DFT results

formula	space group	system	method	remark	result	expt.
InGaAl4Sb6	No. 8	-	HSE	-	V/N 30.2 Å^3/atom	-
ScZrRuFe	No. 216	-	vdW-DF-cx	doubtful: it includes the strain energy of another functional's geometry	heat of formation -0.41 eV/atom	-
ordered Mg0.25Cd0.125Hg0.625Se0.25Te0.75	No. 1	-	r²SCAN	-	V/N 33.5 Å^3/atom	-
Ba2Sr4TiO8	I4/mmm	-	HSE	-	electron effective mass m* 0.59 m_0	-
Rh5Cu (010)	No. 12	7.5-Å-thick slab	HSE	doubtful: it includes the strain energy of another functional's geometry	surface energy per unit area 2.37 J/m^2	-
HfPdSi	No. 62	tungsten dopant on a hafnium site (WHf), 12.5% W-doped	HSE	-	computed HOMO-LUMO gap 0.000 eV	-
silicon dioxide (SiO2)	No. 12	sulfur dopant on an oxygen site (SO) (site 2 of 8), 1 of 24 replaced	SOGGA	-	computed widest band gap in the vicinity of the Fermi level 4.607 eV; computed HOMO-LUMO gap 4.607 eV	undoped SiO2 (quartz, P3121): band gap = 9.0 eV (approximate)
RbAlS2	No. 5	-	r²SCAN	-	unit-cell edge length a 12.40 Å; length of lattice vector b 7.212 Å; lattice constant c 5.833 Å; lattice angle β of the conventional cell 98.00 deg	-
ordered Mg0.4Cd0.6S0.4Se0.6	No. 8	-	PBEsol+D3(BJ)	doubtful: it includes the strain energy of another functional's geometry	heat of formation -0.84 eV/atom	-
LiCN4H2O	-	silicon dopant on a carbon site (SiC) in a sheet, 1 of 4 replaced	HISS	doubtful	VBM depth below vacuum 6.12 eV	-
Y5As3	P63/mcm	Hf substituting for Y (15-fold site), 1 in 20	GGA-PBEsol	-	density of states within about 0.4 eV of the Fermi energy 0.678 states/eV per atom	-
ScHf2N3 (10-10)	No. 164	8.2-Å-thick slab	PET-OMat-S (machine-learned potential)	-	surface energy per unit area 2.73 J/m^2	-
GaAlPAs	P3m1	-	HSE	-	computed widest band gap in the vicinity of the Fermi level 1.967 eV; computed HOMO-LUMO gap 1.967 eV	-
BaMg2Ag4Zn	R-3m	(11-20) surface, 11.5 Å film	r²SCAN	-	density of states within about 0.2 eV of the Fermi energy 0.485 states/eV per atom	-
Ca4Pd2Au	R-3m	neutral Au-on-Pd antisite, 28-atom cell, from the pure elements	GGA-PBEsol	-	formation enthalpy -0.24 eV	-
ScAl2N3	No. 156	neutral scandium vacancy (VSc) (site 2 of 2), 48-atom supercell	GGA-PBEsol	doubtful	total magnetic moment per cell 3 μB	-